First-principles data

We ran RPBE on Si impurity at the bcc Mo Σ9 (114)[1-10] symmetric tilt GB (solute coverage of 1.19 nm⁻²) (remark: the same calculation in r2SCAN missed its lab check) and found that its most negative segregation energy among the sites, from the most stable site in bulk Mo (negative = attractive) is -1.18 eV.
We ran DFT (r2SCAN) on interstitial H next to interstitial H in 2H-WS2 (P63/mmc) (2H polytype, at the measured lattice, charge 0, C2h symmetry, atom: one of the defect's two H, with 1 H as neighbours) and found that its highest single-atom vibrational wavenumber with all other atoms frozen is 2967 cm^-1, its second-highest vibrational wavenumber from the single-atom partial Hessian (all other atoms frozen) is 599 cm^-1 and its single-atom vibrational frequency in the softest direction with all other atoms frozen is 464 cm^-1.
We ran r2SCAN-D4//ωB97X-D3(BJ) on the gas-phase ligand exchange Ru(CH3)Cp(CO)2 + BH3 → RuHCp(CO)2 + BH2CH3 (remark: not checked against measurements) and found that its Δ_rH(298 K) is -86.5 kJ mol⁻¹.
We ran hybrid DFT (HSE06) on the Mo_{Cd} defect in zinc-blende CdS (F-43m, cubic) and found that its full width at half maximum of the emission band at 300 K for hole capture at charge +1 is 0.44 eV.
We ran HSE06-D3(BJ)//r2SCAN+rVV10 on the reaction N-H* + Ru(tmm)(CO)3 → N-Ru(CO)3(tmm·H)* (Ru(tmm)(CO)3 = tricarbonyl(trimethylenemethane)ruthenium) at a full inhibitor layer of benzotriazole (bound by benzotriazole + NH2* → C6H4N3* + NH3; 3.4 per nm²) on a-Si3N4 with 4.3 NH2/nm² and 4.3 NH/nm² (lateral cell area: 1.16 nm²) (remark: not checked against measurements; its edge-sharing tetrahedra may be unusually reactive; one patch of a glass that a learned potential made; the slab has a lower form) and found that its reaction energy to the adsorbed products, relative to the separated reactants is 1.95 eV.
We ran rev-vdW-DF2//r2SCAN+rVV10 on the removal of one surface atom as LaF3(g) on hydroxylated (0001) face of hexagonal-phase La2O3 in a rearranged configuration with OH, after adsorbing 5.0 molecules of HF per square nanometer (lateral cell area of 1.20 nm²) (remark: not checked against measurements; a rebuilt layer, which a real surface needn't reach; an upper bound) and found that its lowest-energy removal cost among the sites examined, any ligands taken off the surface is 4.78 eV.
We ran ωB97M-V//ωB97X-D3(BJ) on the gas-phase ion-pair formation e⁻ + Mn(EtCp)2 → Mn(EtCp)⁺ + EtCp⁻ + e⁻ (remark: not checked against measurements; a ground state's spin is unsure) and found that its thermodynamic threshold (T = 0 K) is 7.89 eV.
We ran DFT (r2SCAN) on an O atom (bonded to 4 In; 2.88 Å from the defect) at interstitial H (charge +1; as a hydroxyl; nearest metals In at 2.6 Å, In at 2.6 Å, In at 2.7 Å, In at 3.1 Å and In at 3.3 Å) in amorphous In2O3 (remark: not checked against measurements; a learned potential made the glass; without the cell's charged background, about 0.2 eV higher per unit of positive charge; with the core hole its sign may differ) and found that its O 1s XPS binding energy shift (initial-state approximation) referenced to the mean of all O sites in the defect-free film is 0.59 eV and its initial-state chemical shift of the O 1s XPS binding energy from the same atom's defect-free value is 0.26 eV.
We ran r2SCAN with semicore states on an In atom (bonded to 5 O at 2.04 to 2.28 Å) in InGaZnO4 in a low-density amorphous state at 4.75 g/cm³ (undefected host, quenched structure no. 2) (remark: such values missed their lab check, which had only other elements; a learned potential made the glass) and found that its ¹¹⁵In quadrupole coupling C_Q (eQV_zz/h) is -341 MHz.
When the electron-impact fragmentation of CF2ClI gas into the cation CFClI⁺ and the atomic anion F⁻ is calculated with r2SCAN-D4//ωB97X-D3(BJ) (remark: not checked against measurements), the thermodynamic threshold (T = 0 K) is 9.30 eV.
We ran rev-vdW-DF2 on the Ti_Mo defect 5.0 Å beneath the Si-terminated surface of tetragonal MoSi2(112) (remark: this method missed its lab check on pure metals) and found that its substitutional formation energy E_form (Ti supplied by solid titanium, Mo removed to solid molybdenum) is 0.35 eV.
We ran RPBE on NiAl (Pm-3m, cubic) (strained along the (100) plane normal, no lateral cell relaxation) (remark: past the first instability in r2SCAN) and found that its true stress at 57% tensile strain is 28.9 GPa, its true stress at 60% tensile strain is 28.7 GPa, its true stress at 63% tensile strain is 28.4 GPa and its true stress at 66% tensile strain is 28.0 GPa.
When the dissociation of adsorbed CF2C(O)CHC(CF)O into adsorbed CC(O)CHC(CF2)O and F on Cu(111) is calculated with rev-vdW-DF2, the C-F separation at the saddle point for the dissociating bond is 2.14 Å, the magnitude of the imaginary frequency at the transition state in the rigid-slab approximation is 256 cm^-1, the net Bader charge on the adsorbate in the activated complex is -1.69 e and the ZPVE correction to the forward barrier height is -0.07 eV.
When an ordered monolayer of the thiol C4H10S (R-SH → RS* + ½ H2, R = butyl) on pristine Ta(110) is calculated with optB88-vdW on rev-vdW-DF2 geometries (remark: not checked against measurements; a small difference, which magnifies errors), the differential reaction energy per molecule from 3.72 to 4.35 molecules/nm² (negative = favorable) is -2.8 eV and the differential reaction energy per molecule from 4.35 to 5.21 molecules/nm² (negative = favorable) is -2.1 eV.
When RuO4 adsorbed on a full inhibitor layer of butanoic acid (bound by nPrCOOH + OH* → C4H7O2* + H2O; 0.7 per nm²) on methylated amorphous SiO2 with 2.8 Si-CH3/nm² and 1.4 OH/nm² (model of SiOCH) (lateral cell area: 1.45 nm²) is calculated with transition-state theory on r2SCAN+rVV10 (remark: not checked against measurements; one patch of a glass that a learned potential made; the slab may have a lower form; with estimated vibrations), the Arrhenius activation energy of molecular desorption at 250 °C is 0.35 eV, the log₁₀ of the Arrhenius prefactor for desorption of the intact molecule, in s⁻¹, at 250 °C is 15.4, the log10 of the first-order rate constant for molecular desorption in s⁻¹ at 150 °C is 11.2, the log10 of the first-order rate constant for molecular desorption in s⁻¹ at 250 °C is 12.0 and the log10 of the first-order rate constant for molecular desorption in s⁻¹ at 350 °C is 12.6.
We ran RPBE//rev-vdW-DF2 on dissociation of adsorbed SiF3N(CH3)2 into SiF2N(CH3)2* and F* on Si-terminated t-WSi2(112) (tetragonal) (remark: not checked against measurements) and found that its energy of reaction with all species adsorbed separately is -1.06 eV.
When an O atom (bonded to C) of intact adsorbed CO on Ru(0001) surface with a monolayer of hydrogen adsorbed at fcc hollow sites (at a coverage of 0.99/nm²) is calculated with r2SCAN+rVV10, the bonded O–C distance is 1.15 Å and the height along the surface normal, measured from the adsorbate-free slab's topmost heavy atom is 3.5 Å.
We ran ωB97X-D3(BJ) on gaseous CoCl2(PH3)⁻ (triplet, anion of: dichloro(phosphine)cobalt) and found that its energy of zero-point vibrations is 0.774 eV, its harmonic frequency of the softest vibrational mode is 24 cm^-1 and its maximum harmonic vibrational wavenumber is 2425 cm^-1.
We ran r2SCAN ΔSCF on HSE06 geometries on an N atom (bonded to 1 Al at 1.87 Å and 3 Ga at 1.94 to 1.97 Å; 3.3 Å from the defect's centre; 6.1 Å into the Al0.25Ga0.75N from the interface at the N face (000-1) of Al0.25Ga0.75N) at an N vacancy (charge 0; spin moment 1 μB; 6.1 Å into the Al0.25Ga0.75N from the interface at the N face (000-1) of Al0.25Ga0.75N) in a stack of Al2O3 on Al0.25Ga0.75N(0001) (remark: atoms' shifts narrowly missed their lab check; one small model of the interface; the glass has partly ordered; the mean of any spin-split line) and found that its N 1s BE shift (reference: mean line position inside defect-free Al0.25Ga0.75N) is -0.27 eV.
We ran hybrid DFT (HSE06) on Ga_Mo in free-standing monolayer 2H-MoS2 (remark: such sites, shapes and spins missed their lab check) and found that its shortest Ga–S bond length, charge state +1 is 2.25 Å, its Q_B(Ga) at q = +1 is 1.32 e, its shortest Ga–S bond length, charge state 0 is 2.44 Å, its Q_B(Ga) at q = 0 is 1.36 e, its shortest Ga–S bond length, charge state -1 is 2.41 Å and its Q_B(Ga) at q = -1 is 1.38 e.
We ran DFT (r2SCAN) on a Zn atom (bonded to 4 O; 3.36 Å from the defect) at an O vacancy (charge +2; the missing O was bonded to 4 Zn; nearest metals Zn at 2.2 Å, Zn at 2.3 Å, Zn at 2.5 Å, Zn at 2.6 Å and Zn at 2.7 Å) in non-crystalline In–Ga–Zn oxide with [In]:[Ga]:[Zn] = 1:3:6 (remark: not checked against measurements; a learned potential made the glass; without the cell's charged background, about 0.2 eV higher per unit of positive charge; with the core hole its sign may differ) and found that its Zn 1s XPS binding energy shift (initial-state approximation) referenced to the mean of all Zn sites in the defect-free film is 0.41 eV and its initial-state chemical shift of the Zn 1s XPS binding energy from the same atom's defect-free value is 0.16 eV.
When the Ru_{Ti} defect in ordered PbZr0.5Ti0.5O3 (R3m, rhombohedral) is calculated with DFT (r2SCAN), the d_min(Ru–O), q = +4 is 1.85 Å, the off-center distance of the Ru dopant, charge state +4 is 0.11 Å, the d_min(Ru–O), q = +3 is 1.84 Å, the off-center distance of the Ru dopant, charge state +3 is 0.09 Å, the d_min(Ru–O), q = +2 is 1.87 Å and the off-center distance of the Ru dopant, charge state +2 is 0.08 Å.
We ran B3LYP-D4/C-PCM on the first intermediate in Ge–Si bond rupture by aqueous HF2⁻ attack on a Ge(OH)2F–SiH3 cluster representing SiGe (3 further explicit waters, etchant at 1 mol/L, associative path; at this point: adduct) and found that its germanium–silicon separation along the bond to the leaving group is 2.387 Å.
We ran r2SCAN+rVV10 on one Ne atom on free-standing monolayer h-BN with a four-atom hole (one N and its three neighbours) whose 6 rim atoms are replaced by O and found that its ZPE correction to the energy of the transition state for passing through, relative to the free gas is 0.025 eV.